First-principles data

| Crystal | Symmetry | Theory | Density of states within about 0.4 eV of the Fermi energy [states/eV per atom] |
|---|---|---|---|
| Re2V2S7Se | Pm, No. 6 | revPBE | 0.539 |